Computed values

## C7H5O2Cl in P-1
r2SCAN + SOC results
valence spin splitting: 0.00 meV
valence spin splitting coefficient α: 0.00 eV Å
conduction spin splitting: 0.00 meV
conduction spin splitting coefficient α: 0.00 eV Å

## C20H12N2O2 in P-1
r2SCAN+rVV10 results
nearest neighbours (H–N): 1.02 Å
nearest neighbours (C–H): 1.08 Å
nearest neighbours (C–O): 1.25 Å
nearest neighbours (C–N): 1.36 Å
nearest neighbours (C–C): 1.37 Å

## Pb2AtBr3 in P3m1
r2SCAN+rVV10 results
mean Bader basin volume (Pb): 26.2 Å³
mean Bader basin volume (At): 51.4 Å³
mean Bader basin volume (Br): 39.5 Å³

## Sr2AuN in R-3m
HSE06 results
calculated least direct gap: 1.18 eV
calculated band gap with spin-orbit coupling: 1.07 eV
calculated least direct gap with spin-orbit coupling: 1.07 eV

## Nb2IrAu in P4/mmm
r²SCAN results
shear modulus: 94.5 GPa
Young's modulus: 248 GPa
Poisson ratio: 0.31
density: 14.4 g/cm³
hydrostatic bulk modulus: 223 GPa
universal anisotropy index: 1.0

## HgVTeO6 in C2/c
r²SCAN results
bulk over shear modulus: 1.76
longitudinal sound speed: 4.15 km/s
transverse sound speed: 2.36 km/s
mean sound speed: 2.62 km/s
Debye temperature: 329 K
minimum lattice thermal conductivity: 0.88 W/(m K)

## Cs4CdBi2 in R-3m
r2SCAN+rVV10 results
field gradient Vzz (Cd): -26.7 ×10²¹ V/m²
field gradient's asymmetry (Cd): 0.00
field gradient Vzz (Bi): 40.7 ×10²¹ V/m²
field gradient's asymmetry (Bi): 0.00
quadrupole coupling size (Bi): 415 MHz
highest NQR line (Bi): 69.2 MHz

## rock-salt NdP
r²SCAN results
electrons per atom (filled shells, Nd 5d): 2.0
electrons per atom (filled shells, P 3p): 3.9
band centre from the Fermi level (filled shells, P 3p): -1.87 eV

## Ti6N in P-31m
r²SCAN results
resistivity times mean free path along worst axis: 25.8 ×10⁻¹⁶ Ω m²

## Nb3SeS3 in P63/m
r²SCAN results
unscreened plasma energy of free electrons: 1.57 eV
least unscreened plasma energy over polarisations: 0.77 eV
lowest plasmon: 9.15 eV
sunlight absorbed by an opaque piece: 61 %
daylight through a 10 nm film: 32 %
width of hyperbolic range: 0.00 eV

## Cs3Rb2PuF9 in P-3m1
r2SCAN+U results
volume: 25 Å³ per atom

## NbSe2IBr in P-1
r2SCAN+rVV10 results
hole mass (at 7° from c): 0.97 m_e
hole mass (at 28° from [1−10]): 2.4 m_e
hole mass (at 8° from the normal to the bc plane): 5.9 m_e

## TaNiRuCu in Pmmm
r²SCAN results
bulk modulus: 241 GPa

## Pd12Sn3Bi in P4/mmm
r²SCAN results
energy of formation: -0.4 eV per atom

## MgNi2O3 in Immm
r2SCAN+U results
net moment: 0.0 μB per atom

## Sc2NiAs in Amm2
r²SCAN results
calculated band gap: 0.0 eV

## YFeC in Imma
r²SCAN results
largest spin moment within a sphere: 1.98 μB

## SrPtSn in Pnma
r²SCAN results
field gradient Vzz (Sr): 3.42 ×10²¹ V/m²
field gradient's asymmetry (Sr): 0.29
quadrupole coupling size (Sr): 25.2 MHz
highest NQR line (Sr): 4.17 MHz
field gradient Vzz (Sn): 7.21 ×10²¹ V/m²
field gradient's asymmetry (Sn): 0.87

## KSn2I6 in C2/m
r2SCAN+rVV10 results
interband ε2 (0.5 eV): 0.00
interband ε2 (0.75 eV): 0.00
interband ε2 (1 eV): 0.06
interband ε2 (1.25 eV): 0.38
interband ε2 (1.5 eV): 0.81
interband ε2 (2 eV): 0.86

## Tl2SrBe2F8 in C2
r2SCAN+rVV10 results
electron mass (along a): 0.68 m_e
electron mass (along b): 0.70 m_e

## La2Pt6CuB in R-3m
r²SCAN results
colour CIELAB (L*): 79
colour CIELAB (a*): -1
colour CIELAB (b*): 7
colour CIELAB (C*): 7

## Cs2PdNp3O12 in R-3m
r²SCAN results
sizes of spin moments (with spin-orbit coupling, Np): 0.92 μB

## Mg2HgZnSe4 in I-42m
GW (G0W0 from r2SCAN) results
calculated band gap: 2.5 eV

## Sc3O3Se in R-3
r2SCAN shifted to the HSE06 gap results
refractive index at long wavelengths: 2.92
electronic permittivity: 8.53
refractive index at 589 nm: 1.88
birefringence at long wavelengths: 0.084
birefringence at 589 nm: 0.332
onset of direct absorption at 1 per μm: 1.38 eV

## Cu2ZrF8 in I222
r2SCAN+U results
energy above hull: 37 meV/atom
density: 4.53 g/cm³

## BaLaCl5 in C2/c
r2SCAN+rVV10 results
electrons per atom (filled shells, Ba 5p): 6.0
band centre from the valence band top (filled shells, Ba 5p): -10.96 eV
electrons per atom (filled shells, La 5d): 1.6
electrons per atom (filled shells, La 4f): 0.2
band centre from the valence band top (filled shells, La 4f): -1.31 eV
electrons per atom (filled shells, Cl 3p): 5.6

## Sr2Sc2(B2O5)(BO3)2 in P-1
r²SCAN results
energy above hull: 0.0 meV/atom
cohesive energy: 6.73 eV/atom
density: 3.65 g/cm³

## CsK2PbCl5 in Immm
r2SCAN+rVV10 results
mean electron mass: 0.36 electron masses

## Ba2PdAu3Sn4 in P-4m2
r²SCAN results
states at the Fermi level per eV per atom of its element (Ba 5d): 0.52
states at the Fermi level per eV per atom of its element (Pd 4d): 0.31
states at the Fermi level per eV per atom of its element (Au 5d): 0.11
states at the Fermi level per eV per atom of its element (Sn 5s): 0.080
states at the Fermi level per eV per atom of its element (Sn 5p): 0.55

## Mg2TiO4 in Pbam
r²SCAN results
mean Bader charge (Mg): 1.75 e
mean Bader charge (Ti): 2.36 e
mean Bader charge (O): -1.47 e

## CuSnSb2 in I-42d
r2SCAN+rVV10 results
permittivity at 633 nm (ε1): 4.0
permittivity at 633 nm (ε2): 8.0

## La2Os2Ge2C in C2/m
r²SCAN results
colour CIELAB (L*): 72
colour CIELAB (a*): 0.00
colour CIELAB (b*): 1
colour CIELAB (C*): 1